According to r²SCAN+U, Ba3Fe2Ta6O21 [C2/c] has a barium 5p occupation number per atom of 5.9, a centre of gravity of the occupied Ba 5p states with respect to the top of the valence band of -10.70 eV, an iron 3d occupation number per atom of 5.6, a centre of gravity of the occupied Fe 3d states with respect to the top of the valence band of -5.52 eV, a tantalum 5d occupation number per atom of 2.3 and a centre of gravity of the occupied Ta 5d states with respect to the top of the valence band of -3.87 eV.